Calculated properties

Q: What does DFT (r2SCAN) give for Ti2VCo3 in #164?
A: The colour CIELAB (L*) is 76, the colour CIELAB (a*) is 0.00, the colour CIELAB (b*) is -4 and the colour CIELAB (C*) is 4.

Q: What does DFT (r2SCAN) give for Sc3RuPt2 in #164?
A: The colour CIELAB (L*) is 69, the colour CIELAB (a*) is 9, the colour CIELAB (b*) is 4 and the colour CIELAB (C*) is 10.

Task: estimate the DFT (r2SCAN) result for YNi3Si in P4mm.
Answer: colour CIELAB (L*) 83, colour CIELAB (a*) 0.00, colour CIELAB (b*) 4 and colour CIELAB (C*) 4

Task: estimate the DFT (r2SCAN) result for Nd2Ni12P7 in #174.
Answer: colour CIELAB (L*) 73, colour CIELAB (a*) 2, colour CIELAB (b*) 6 and colour CIELAB (C*) 7

Q: What does DFT (r2SCAN) give for PdCuAl3 in #36?
A: The colour CIELAB (L*) is 84, the colour CIELAB (a*) is -1, the colour CIELAB (b*) is 0.00 and the colour CIELAB (C*) is 1.

Q: What does DFT (r2SCAN) give for La2Pd3Si in Pmm2?
A: The colour CIELAB (L*) is 76, the colour CIELAB (a*) is 5, the colour CIELAB (b*) is 3 and the colour CIELAB (C*) is 6.

Task: estimate the DFT (r2SCAN) result for TiNiRhPt in #47.
Answer: colour CIELAB (L*) 85, colour CIELAB (a*) 1, colour CIELAB (b*) -2 and colour CIELAB (C*) 3

Q: What does DFT (r2SCAN) give for Y5Ru2In2 in #64?
A: The colour CIELAB (L*) is 79, the colour CIELAB (a*) is 1, the colour CIELAB (b*) is 3 and the colour CIELAB (C*) is 4.

Q: What does DFT (r2SCAN) give for FeCo3 in #139?
A: The colour CIELAB (L*) is 83, the colour CIELAB (a*) is -1, the colour CIELAB (b*) is 6 and the colour CIELAB (C*) is 6.

Q: What does DFT (r2SCAN) give for Ca2Pt3ZnSi4 in #115?
A: The colour CIELAB (L*) is 80, the colour CIELAB (a*) is 3, the colour CIELAB (b*) is 15 and the colour CIELAB (C*) is 15.

Q: What does DFT (r2SCAN) give for MgHfAu4 in #12?
A: The colour CIELAB (L*) is 75, the colour CIELAB (a*) is -1, the colour CIELAB (b*) is 4 and the colour CIELAB (C*) is 4.

Task: estimate the DFT (r2SCAN) result for Ba2PdZn6Ga in R-3m.
Answer: colour CIELAB (L*) 80, colour CIELAB (a*) -1, colour CIELAB (b*) -1 and colour CIELAB (C*) 2

Task: estimate the DFT (r2SCAN) result for Y2CuZn2 in #12.
Answer: colour CIELAB (L*) 80, colour CIELAB (a*) 0.00, colour CIELAB (b*) 11 and colour CIELAB (C*) 11

Q: What does DFT (r2SCAN) give for HfTi2Ta in #123?
A: The colour CIELAB (L*) is 72, the colour CIELAB (a*) is 7, the colour CIELAB (b*) is -1 and the colour CIELAB (C*) is 8.

Task: estimate the DFT (r2SCAN) result for Mg3Ag2Bi in #123.
Answer: colour CIELAB (L*) 93, colour CIELAB (a*) -2, colour CIELAB (b*) 4 and colour CIELAB (C*) 5

Task: estimate the DFT (r2SCAN) result for Y8As3NSe4 in R-3m.
Answer: colour CIELAB (L*) 49, colour CIELAB (a*) -7, colour CIELAB (b*) -13 and colour CIELAB (C*) 15